Computed values

Task: estimate the GGA-PBEsol result for Nb4PbCaBa2O12 (I4/mmm, no. 139) (remark: doubtful: the cell and its end members may not have kept one structure).
Answer: mixing enthalpy with respect to P4/mmm BaCaNb2O6 and P4/mmm BaPbNb2O6 1.350 meV atom⁻¹